r2SCAN run on monoclinic hafnium dioxide, magnesium replacing hafnium adjacent to a fluorine interstitial defect (Mg_Hf–F_i) (remark: Mg_Hf–F_i(-1) can rearrange into a lower defect; Mg_Hf–F_i can rearrange into a lower defect) finished: metastable transition level above valence band (-1/-2) = 1.33 eV